rev-vdW-DF2 run on COH* dissociation into OH* and C* on Mo(111) finished: dTS(C-O), breaking bond = 1.85 Å, rigid-slab imaginary frequency at the first-order saddle point, given as a positive number = 317 1/cm, transition-state net Bader charge of the adsorbate = -1.34 e, zero-point energy correction to the forward activation energy = -0.04 eV